Within optB88-vdW//rev-vdW-DF2, Al(C2H5)3 adsorbed on Al/Rh-terminated RhAl(110) precovered with 15.8 Al per nm² (1.01 nm² cell) (remark: the same calculation in rev-vdW-DF2 missed its lab check on clean surfaces; the surface itself rearranges) is found to have an adsorption energy (negative if bound) of -1.47 eV and a change in adsorption energy from the clean surface (positive if weaker) of 0.25 eV.
Within HSE06-D3//r2SCAN+rVV10, adsorbed HBr on clean GaSb(110) (molecular adsorption, coverage 0.63 nm⁻²) (remark: the same calculation in r2SCAN+rVV10 missed its lab check; at best metastable, as a reacted form is lower in r2SCAN+rVV10) is found to have an adsorption energy (negative if bound) of -0.44 eV.
Within r2SCAN+rVV10, adsorbed N$_{2}$ on clean In$_{0.5}$Ga$_{0.5}$As(110) (molecular adsorption, coverage 0.69 nm⁻²) (remark: this method missed its lab check; the alloy is an ordered stand-in) is found to have an adsorption energy (negative if bound) of -0.19 eV.
NiCl$_{2}$ on Al-terminated NiAl(100) was studied in rev-vdW-DF2 (remark: this method missed its lab check), where its adsorption energy (negative if bound) equals -5.54 eV and its formation energy (against Ni(s), HCl(g) and H2(g)) equals -4.11 eV.
CH$_{3}$ adsorbate on Si(111) with a complete Si–H termination layer (molecular adsorption, coverage 0.87 nm⁻²) was studied in ωB97M-V//r2SCAN+rVV10 (remark: not checked against measurements; at best metastable, as a reacted form is lower in r2SCAN+rVV10; a bond of the surface opens), where its adsorption energy (negative if bound) equals -0.57 eV.
CH4 adsorbed on Al-terminated Ni2Al3(10-11) was studied in rev-vdW-DF2 (remark: this method missed its lab check), where its adsorption energy (negative if bound) equals -0.13 eV.
Within rev-vdW-DF2, Ni(CO)4 adsorbed on Si-terminated NiSi2(111) precovered with 2.6 N(CH3)2 per nm² (1.15 nm² cell) (remark: this method missed its lab check on clean surfaces; an adsorbed state may be short-lived) is found to have an adsorption energy (negative if bound) of -0.56 eV and a change in adsorption energy from the clean surface (positive if weaker) of -0.19 eV.
CH$_{2}$CCHNH$_{2}$ adsorbed on the Al/Cu-terminated (101) surface of θ-CuAl$_{2}$ was studied in RPBE//rev-vdW-DF2 (remark: the same calculation in rev-vdW-DF2 missed its lab check), where its adsorption energy (negative if bound) equals -1.13 eV and its formation energy (against CH4(g), NH3(g) and H2(g)) equals 4.55 eV.
Within optB88-vdW//rev-vdW-DF2, (CH3)2NNH2 adsorbed on Ru(0001) precovered with 2.9 PF3 per nm² (1.02 nm² cell) (remark: the same calculation in rev-vdW-DF2 missed its lab check on clean surfaces) is found to have an adsorption energy (negative if bound) of -2.23 eV and a change in adsorption energy from the clean surface (positive if weaker) of -0.42 eV.
Within HSE06-D3//r2SCAN+rVV10, Cl2 adsorbed on amorphous HfO2 with 6.7 F per nm² (coverage 0.84 per nm², intact) (remark: not checked against measurements; one small patch, and a learned potential made the glass; the surface is metastable, as it has a lower form) is found to have an adsorption energy (negative if bound) of -0.62 eV.
Within HSE06-D3//r2SCAN+rVV10, CoCp2 adsorbed on GaN(0001), with OH on three in four of the top Ga atoms and H2O on the rest (molecular adsorption, coverage 0.95 nm⁻²) (remark: not checked against measurements; the program warned about an electronic state; the gap nearly closes, so it's sensitive to the cell and method; the slab has an unscreened polarization field; the surface is metastable, as it has a lower form) is found to have an adsorption energy (negative if bound) of -0.52 eV.
Hf(NMe2)4 adsorbed on AlN(10-10), with one OH on each top Al and one H on each top N (molecular adsorption, coverage 1.08 nm⁻²) was studied in r2SCAN+rVV10 (remark: not checked against measurements; the surface is metastable, as it has a lower form; at best metastable, as a reacted form is lower in r2SCAN+rVV10), where its adsorption energy (negative if bound) equals -1.39 eV.